DFT results

- amorphous InGaO_x (In/Ga = 1/1), In atom (bonded to 6 O; 2.53 Å from the defect) at interstitial H (charge +1; as a hydroxyl; nearest metals Ga at 2.4 Å, Ga at 2.5 Å, In at 2.5 Å, In at 2.6 Å and Ga at 3.1 Å): DFT (r2SCAN) (remark: such values missed their lab check, which had only other elements; a learned potential made the glass) ¹¹⁵In NMR quadrupolar coupling parameter C_Q -103 MHz, quadrupolar asymmetry parameter ηQ 0.36
- reduced-density amorphous InGaZnO₄ (ρ = 4.75 g cm⁻³), In atom (bonded to 4 O at 2.02 to 2.10 Å), pristine, quenched model 4: r²SCAN with semicore states (remark: such values missed their lab check, which had only other elements; a learned potential made the glass) ¹¹⁵In NMR quadrupolar coupling parameter C_Q 383 MHz
- amorphous In-Ga-Zn oxide (In:Ga:Zn = 1:2:1), In atom (bonded to 5 O; to 6 O without the defect; 2.50 Å from the defect) at an O vacancy holding two H (charge +2; as one H on metal and a hydroxyl; the missing O was bonded to 2 In, 1 Ga and 1 Zn; nearest metals Zn at 2.0 Å, Ga at 2.1 Å, In at 2.5 Å, In at 2.9 Å and Ga at 3.2 Å): LAK on r²SCAN geometries (remark: such values missed their lab check, which had only other elements; a learned potential made the glass) ¹¹⁵In NMR quadrupolar coupling parameter C_Q -420 MHz
- a-In–Ga–Zn–O with cation ratio In:Ga:Zn = 4:2:3, In atom (bonded to 4 O; to 5 O without the defect; 3.92 Å from the defect) at an O vacancy (charge +2; the missing O was bonded to 2 In, 1 Ga and 1 Zn; nearest metals Zn at 1.8 Å, Ga at 2.5 Å, In at 2.6 Å, In at 2.7 Å and Zn at 3.5 Å): DFT (r2SCAN) (remark: such values missed their lab check, which had only other elements; a learned potential made the glass; the structure isn't a minimum in HSE06) ¹¹⁵In NMR quadrupolar coupling parameter C_Q -359 MHz, quadrupolar asymmetry parameter ηQ 0.31
- amorphous InZnO_x (In/Zn = 1/1), In atom (bonded to 6 O at 2.17 to 2.28 Å), pristine, quenched model 2: r²SCAN with semicore states (remark: such values missed their lab check, which had only other elements; a learned potential made the glass) ¹¹⁵In NMR quadrupolar coupling parameter C_Q -166 MHz
- a-In–Ga–Zn–O with cation ratio In:Ga:Zn = 3:2:1, In atom (bonded to 5 O and 1 H; to 5 O without the defect; 1.97 Å from the defect) at an O vacancy holding one H (charge +1; as H on metal; the missing O was bonded to 2 In and 2 Ga; nearest metals Ga at 2.1 Å, In at 2.2 Å, In at 2.2 Å, Ga at 2.4 Å and In at 3.5 Å): HSE06 on r²SCAN geometries (remark: such values missed their lab check, which had only other elements; a learned potential made the glass) ¹¹⁵In NMR quadrupolar coupling parameter C_Q -222 MHz
- a-In–Ga–Zn–O with cation ratio In:Ga:Zn = 10:1:1, In atom (bonded to 6 O; to 5 O without the defect; 2.60 Å from the defect) at interstitial H (charge -1; as a hydroxyl; nearest metals In at 2.5 Å, In at 2.6 Å, In at 2.8 Å, In at 2.8 Å and Zn at 3.4 Å): LAK on r²SCAN geometries (remark: such values missed their lab check, which had only other elements; a learned potential made the glass; it may ionize in a larger cell; metals trap two of the electrons, and in HSE06 such forms are almost never as stable as charge +1) ¹¹⁵In NMR quadrupolar coupling parameter C_Q -335 MHz
- amorphous InGaO_x (In/Ga = 2/1), In atom (bonded to 6 O at 2.06 to 2.57 Å), pristine, quenched model 1: HSE06 on r²SCAN geometries (remark: such values missed their lab check, which had only other elements; a learned potential made the glass) ¹¹⁵In NMR quadrupolar coupling parameter C_Q 239 MHz
- a-In–Ga–Zn–O with cation ratio In:Ga:Zn = 2:1:1, In atom (bonded to 4 O; to 5 O without the defect; 2.70 Å from the defect) at an O vacancy holding two H (charge +2; as one H on metal and a hydroxyl; the missing O was bonded to 4 In; nearest metals In at 2.0 Å, In at 2.3 Å, In at 2.4 Å, In at 2.7 Å and In at 3.6 Å): DFT (r2SCAN) (remark: such values missed their lab check, which had only other elements; a learned potential made the glass) ¹¹⁵In NMR quadrupolar coupling parameter C_Q -253 MHz, quadrupolar asymmetry parameter ηQ 0.37
- a-In–Ga–Zn–O with cation ratio In:Ga:Zn = 2:2:1, In atom (bonded to 5 O at 2.08 to 2.17 Å), pristine, quenched model 6: r²SCAN with semicore states (remark: such values missed their lab check, which had only other elements; a learned potential made the glass) ¹¹⁵In NMR quadrupolar coupling parameter C_Q 196 MHz
- a-In–Ga–Zn–O with cation ratio In:Ga:Zn = 2:1:2, In atom (bonded to 5 O; 3.70 Å from the defect) at an O vacancy holding one H (charge +1; as H on metal; the missing O was bonded to 1 In, 1 Ga and 1 Zn; nearest metals Ga at 1.8 Å, Zn at 1.9 Å, In at 2.2 Å, In at 3.5 Å and Ga at 3.5 Å): LAK on r²SCAN geometries (remark: such values missed their lab check, which had only other elements; a learned potential made the glass) ¹¹⁵In NMR quadrupolar coupling parameter C_Q -235 MHz
- a-In–Ga–Zn–O with cation ratio In:Ga:Zn = 4:1:1, In atom (bonded to 5 O; 3.79 Å from the defect) at interstitial H (charge +1; as a hydroxyl; nearest metals In at 2.6 Å, In at 2.6 Å, In at 2.7 Å, In at 3.2 Å and In at 3.5 Å): DFT (r2SCAN) (remark: such values missed their lab check, which had only other elements; a learned potential made the glass; the structure isn't a minimum in HSE06) ¹¹⁵In NMR quadrupolar coupling parameter C_Q -345 MHz, quadrupolar asymmetry parameter ηQ 0.89
- amorphous InZnO_x (In/Zn = 2/1), In atom (bonded to 6 O at 2.14 to 2.39 Å), pristine, quenched model 2: r²SCAN with semicore states (remark: such values missed their lab check, which had only other elements; a learned potential made the glass) ¹¹⁵In NMR quadrupolar coupling parameter C_Q 234 MHz
- a-In–Ga–Zn–O with cation ratio In:Ga:Zn = 1:4:1, In atom (with a share of the trapped electrons; neighbours O at 2.18, 2.19, 2.23 and 2.34 Å; nearest metal Ga at 2.60 Å; 2.74 Å from the defect) at interstitial H (charge -1; as a hydroxyl; nearest metals Ga at 2.4 Å, Ga at 2.4 Å, Ga at 2.5 Å, In at 2.7 Å and In at 2.9 Å): HSE06 on r²SCAN geometries (remark: such values missed their lab check, which had only other elements; a learned potential made the glass; metals trap two of the electrons, and in HSE06 such forms are almost never as stable as charge +1; includes a lasting rearrangement of the glass) ¹¹⁵In NMR quadrupolar coupling parameter C_Q -322 MHz, quadrupolar asymmetry parameter ηQ 0.48
- amorphous InGaO_x (In/Ga = 3/1), In atom (bonded to 6 O; 3.76 Å from the defect) at interstitial H (charge -1; as H on metal; nearest metals In at 1.8 Å, In at 2.0 Å, Ga at 2.8 Å, In at 3.0 Å and Ga at 3.1 Å): DFT (r2SCAN) (remark: such values missed their lab check, which had only other elements; a learned potential made the glass; usually not the lowest form at this charge) ¹¹⁵In NMR quadrupolar coupling parameter C_Q 119 MHz, quadrupolar asymmetry parameter ηQ 0.84
- amorphous In-Zn oxide (In:Zn = 5:1), In atom (bonded to 6 O at 2.13 to 2.32 Å) (the lower in coupling of 2 such), defect-free, quenched sample 1: HSE06 on r²SCAN geometries (remark: such values missed their lab check, which had only other elements; a learned potential made the glass) ¹¹⁵In NMR quadrupolar coupling parameter C_Q -174 MHz
- a-In–Ga–Zn–O with cation ratio In:Ga:Zn = 5:1:6, In atom (bonded to 6 O; to 5 O without the defect; 3.44 Å from the defect) at interstitial H (charge -1; as a hydroxyl; nearest metals Zn at 2.3 Å, Zn at 2.3 Å, Zn at 2.5 Å, In at 2.6 Å and Ga at 2.7 Å): DFT (r2SCAN) (remark: such values missed their lab check, which had only other elements; a learned potential made the glass; it may ionize in a larger cell; metals trap two of the electrons, and in HSE06 such forms are almost never as stable as charge +1; includes a lasting rearrangement of the glass) ¹¹⁵In NMR quadrupolar coupling parameter C_Q -302 MHz, quadrupolar asymmetry parameter ηQ 0.35
- non-crystalline In₂O₃, In atom (bonded to 5 O at 2.09 to 2.16 Å), pristine, quenched model 3: DFT (r2SCAN) (remark: such values missed their lab check, which had only other elements; a learned potential made the glass; the sign means little, as η is near 1) ¹¹⁵In NMR quadrupolar coupling parameter C_Q -187 MHz, quadrupolar asymmetry parameter ηQ 0.95
- amorphous InGaO_x (In/Ga = 1/5), In atom (bonded to 6 O at 2.12 to 2.26 Å), pristine, quenched model 2: DFT (r2SCAN) (remark: such values missed their lab check, which had only other elements; a learned potential made the glass; the sign means little, as η is near 1) ¹¹⁵In NMR quadrupolar coupling parameter C_Q 98 MHz, quadrupolar asymmetry parameter ηQ 0.96
- a-In–Ga–Zn–O with cation ratio In:Ga:Zn = 3:1:2, In atom (bonded to 5 O; 3.98 Å from the defect) at interstitial H (charge +1; as a hydroxyl; nearest metals Ga at 2.7 Å, In at 2.8 Å, In at 2.8 Å, In at 2.8 Å and Zn at 2.9 Å): LAK on r²SCAN geometries (remark: such values missed their lab check, which had only other elements; a learned potential made the glass; includes a lasting rearrangement of the glass) ¹¹⁵In NMR quadrupolar coupling parameter C_Q -179 MHz
- amorphous In-Ga-Zn oxide (In:Ga:Zn = 3:1:1), In atom (bonded to 6 O; 3.86 Å from the defect) at an O vacancy holding one H (charge +1; as H on metal; the missing O was bonded to 3 In and 1 Ga; nearest metals Ga at 2.0 Å, In at 2.3 Å, In at 2.4 Å, In at 2.5 Å and In at 2.9 Å): HSE06 on r²SCAN geometries (remark: such values missed their lab check, which had only other elements; a learned potential made the glass) ¹¹⁵In NMR quadrupolar coupling parameter C_Q 241 MHz
- amorphous In-Ga-Zn oxide (In:Ga:Zn = 1:3:2), In atom (bonded to 5 O; 2.66 Å from the defect) at an O vacancy (charge +2; the missing O was bonded to 2 In, 1 Ga and 1 Zn; nearest metals Ga at 2.1 Å, In at 2.3 Å, Zn at 2.5 Å, In at 2.7 Å and Ga at 3.6 Å): LAK on r²SCAN geometries (remark: such values missed their lab check, which had only other elements; a learned potential made the glass; includes a lasting rearrangement of the glass) ¹¹⁵In NMR quadrupolar coupling parameter C_Q 422 MHz
- a-In–Ga–Zn–O with cation ratio In:Ga:Zn = 1:1:2, In atom (with a share of the trapped electrons; neighbours O at 2.18, 2.19, 2.31 and 2.32 Å; nearest metal In at 2.89 Å; 3.76 Å from the defect) at interstitial H (charge -1; as a hydroxyl; nearest metals Ga at 2.3 Å, Zn at 2.4 Å, Zn at 2.5 Å, Zn at 2.5 Å and In at 3.1 Å): DFT (r2SCAN) (remark: such values missed their lab check, which had only other elements; a learned potential made the glass; it may ionize in a larger cell; metals trap two of the electrons, and in HSE06 such forms are almost never as stable as charge +1) ¹¹⁵In NMR quadrupolar coupling parameter C_Q -274 MHz, quadrupolar asymmetry parameter ηQ 0.16
- amorphous InZnO_x (In/Zn = 1/2), In atom (bonded to 6 O; 3.82 Å from the defect) at interstitial H (charge -1; as a hydroxyl; nearest metals Zn at 2.4 Å, Zn at 2.5 Å, In at 2.6 Å, In at 2.6 Å and In at 2.8 Å): HSE06 on r²SCAN geometries (remark: such values missed their lab check, which had only other elements; a learned potential made the glass; it may ionize in a larger cell; metals trap two of the electrons, and in HSE06 such forms are almost never as stable as charge +1; includes a lasting rearrangement of the glass) ¹¹⁵In NMR quadrupolar coupling parameter C_Q 314 MHz